Calculated properties

PbSi2CGe2 (Cm) was studied in PBE, where its cell volume per atom equals 20.0 Å³/atom.